{"formula": "amorphous SiO2 surface bearing 4.1 OH per square nanometre", "case": "etch step (*O)SiF3 + H2O(g) → *OH + SiF3(OH)(g) (H2O breaking the last Si-O back bond; once the site has reacted with 2 HF), initial bond lengths at one Si site: Si–F 1.56, 1.57, 1.57 Å, Si–O 1.60 Å, cell area 1.45 nm²", "xc": "ωB97M-V//r2SCAN+rVV10 with a CCSD(T) cluster correction", "remark": "r2SCAN+rVV10 missed its lab check on barriers; one patch of a glass that a learned potential made; one site of one small amorphous model; the surface is metastable, as it has a lower form", "reaction barrier with respect to the adsorbed reactant [eV]": 1.27, "saddle-point energy relative to the separated reactants [eV]": 0.88, "reverse barrier height referenced to the adsorbed products [eV]": 1.16}
{"formula": "InGaZnO4 quenched into the amorphous state at 270 K ps⁻¹", "case": "Zn atom (bonded to 4 O; 3.91 Å from the defect) at an O vacancy holding one H (charge -1; as H on metal; the missing O was bonded to 1 In, 1 Ga and 2 Zn; nearest metals Zn at 1.8 Å, In at 2.0 Å, Ga at 2.2 Å, Zn at 2.3 Å and In at 3.4 Å)", "xc": "HSE06 on r2SCAN geometries", "remark": "such values missed their lab check; a learned potential made the glass; it may ionize in a larger cell; metals trap two of the electrons, and in HSE06 such forms are almost never as stable as charge +1; includes a lasting rearrangement of the glass", "nuclear quadrupole coupling constant C_Q of ⁶⁷Zn [MHz]": 14.9}
{"formula": "elementary step AlH3Cl* + * → AlH2Cl* + H* on Cu(111)", "xc": "RPBE//rev-vdW-DF2", "remark": "this method puts whole depositions too far uphill", "ΔE of reaction with adsorbates at infinite separation [eV]": -0.07}
{"formula": "amorphous Al2O3 surface with OH at an areal density of 7.2 nm⁻²", "case": "Br atom (bonded to Hf, and to Al of the surface) of intact adsorbed HfBr4, surface concentration Γ = 0.90 nm⁻²", "xc": "r2SCAN ΔSCF on r2SCAN+rVV10 geometries", "remark": "not checked against measurements; one small patch, and a learned potential made the glass; the surface is metastable, as it has a lower form; a bond of the surface opens", "Br 3d5/2 binding energy minus that of Br bonded to Hf in gaseous HfBr4 [eV]": -2.37, "Br 3d5/2 XPS shift due to initial-state effects, relative to Hf-bound Br in HfBr4 vapor [eV]": -1.56, "electronic relaxation part of the bromine 3d5/2 XPS shift, referenced to Br attached to Hf in HfBr4 vapour [eV]": -0.81}
{"formula": "gaseous VBr", "case": "name: vanadium monobromide", "xc": "B2GP-PLYP-D3(BJ)//ωB97X-D3(BJ)", "remark": "not checked against measurements; not a one-electron transition, so may not be a spectrum's first strong band", "VIE [eV]": 7.38}
{"formula": "the reaction (CH3)2NNH2* → N(CH3)2* + NH2* on Mo(110)", "xc": "harmonic transition-state theory on rev-vdW-DF2", "remark": "this method missed its lab check on barriers", "log10 k_f(200 °C) in s⁻¹": 10.8, "log10 k_f(300 °C) in s⁻¹": 11.3, "log10 k_f(400 °C) in s⁻¹": 11.7, "log10 of the reverse rate constant in s⁻¹ at 300 °C, per site at unit coverages": -10.6, "log10 of the reaction probability per gas-surface collision at 300 °C": 0.0}
{"formula": "F substituted for one Ta atom 0.6 Å beneath the N-terminated (10-11) surface of ε-TaN", "case": "off-site relaxation of F", "xc": "RPBE on rescaled rev-vdW-DF2 geometries", "remark": "the same calculation in rev-vdW-DF2 missed its lab check on pure metals; metastable, as the impurity lies over 1 eV lower away from the site; reference state: metastable, as a structure with a displaced host atom lies lower", "ΔE_seg (this site minus the equivalent site at 3.7 Å depth) [eV]": -3.52}
{"formula": "CoCp(CO)2 adsorbed on bare monoclinic HfO2(-111)", "case": "coverage 0.76 per nm², intact", "xc": "rev-vdW-DF2//r2SCAN+rVV10", "remark": "not checked against measurements", "energy of adsorption, negative when adsorption is favorable [eV]": -1.16}
{"formula": "4-layer stack of WSi2N4 in AbBcBbA BcCaCcB AbBcBbA BcCaCcB stacking", "case": "stacking sequence read from the bottom up, capital letters denote anions", "xc": "rev-vdW-DF2 with spin-orbit coupling", "remark": "not checked against measurements", "vacuum-aligned VBM at Γ (upper-side vacuum) [eV]": -5.196, "layer-resolved VBM weight (layer 1, numbered bottom to top) [%]": 10, "layer-resolved VBM weight (layer 2, numbered bottom to top) [%]": 10, "layer-resolved VBM weight (layer 3, numbered bottom to top) [%]": 75, "layer-resolved VBM weight (layer 4, numbered bottom to top) [%]": 5, "conduction band minimum at K relative to the top vacuum level [eV]": -3.320}
{"formula": "gas-phase dissociative electron attachment e⁻ + Co(CO)(NO)(SMe2) → Co(NO)(SMe2)⁻ + CO", "xc": "r2SCAN-D4//ωB97X-D3(BJ)", "remark": "not checked against measurements", "0 K thermochemical threshold energy [eV]": 1.72}
{"formula": "pseudomorphic Ni overlayer on Cu(111)", "xc": "rev-vdW-DF2", "remark": "the same calculation in r2SCAN+rVV10 missed its lab check on wetting; the program warned about an electronic state", "energy released per atom on forming the first monolayer from free gas-phase atoms (positive if exothermic) [eV]": 4.62}
{"formula": "H-terminated Si(001)-(2×1)", "case": "reaction H* + H* → H2(g) (recombinative desorption) with one atom from each of two neighbouring top atoms that aren't dimerised (SiH-H and SiH-H), 2.36 nm² simulation cell", "xc": "HSE06-D3(BJ)//r2SCAN+rVV10", "remark": "not checked against measurements", "overall reaction energy, products separated [eV]": 0.22, "surface reaction energy excluding product desorption [eV]": 0.17, "energy required to desorb the gaseous product [eV]": 0.06}